Simulation summary

We ran HSE06 on CoNi$_4$Al$_5$ [P3m1] (biaxially strained by -1.2% in the (0001) plane) and found that its net magnetic moment μ is 0.25 Bohr magnetons per atom.
When FePt$_2$Ni [P4/mmm] is calculated with rMS-RPBEl, the net magnetic moment μ is 1.26 Bohr magnetons per atom.
We ran PBEsol on ZrCo$_4$Cu [F-43m] (tetrahedral spin order) and found that its net magnetic moment μ is 0.00 Bohr magnetons per atom.
We ran EV93 on Sc$_4$CoAg$_3$ [P4/mmm] and found that its net magnetic moment μ is 0.06 Bohr magnetons per atom.
When Cs$_2$NiRhS$_4$ [P2/c] (-1% uniaxial strain parallel to [010]) is calculated with PBEsol, the net magnetic moment μ is 0.12 Bohr magnetons per atom.
When ScVTa$_2$O$_8$ [P2] (biaxially strained by -1.5% in the (001) plane) is calculated with PBEsol, the net magnetic moment μ is 0.17 Bohr magnetons per atom.
We ran r2SCAN on IrMn$_7$ [Fm-3m] (+0.5% uniaxial strain parallel to [001]) and found that its net magnetic moment μ is 3.47 Bohr magnetons per atom.
When Na$_2$IrF$_6$ [P-31m] (biaxially strained by +1% in the (0001) plane) is calculated with r2SCAN, the net magnetic moment μ is 0.11 Bohr magnetons per atom.
When Cu2Mn2TeO6 [C2/m] is calculated with r2SCAN (remark: not the ground state), the net magnetic moment μ is 0.73 Bohr magnetons per atom.
We ran r2SCAN on Mn3Fe2Co2 [Fmmm] (at 6 GPa) (remark: doubtful: the run may have ended in a false, metastable or unconverged electronic or spin state) and found that its net magnetic moment μ is 2.08 Bohr magnetons per atom.
We ran PBEsol on Sr$_2$CuF$_8$ [C2/m] (at the lattice parameters of Ca$_2$CuF$_8$) and found that its net magnetic moment μ is 0.09 Bohr magnetons per atom.
When Sr$_2$CoB$_2$O$_6$ [C2/m] (+3% biaxial strain in (001), no Poisson relaxation) is calculated with HSE06, the net magnetic moment μ is 0.27 Bohr magnetons per atom.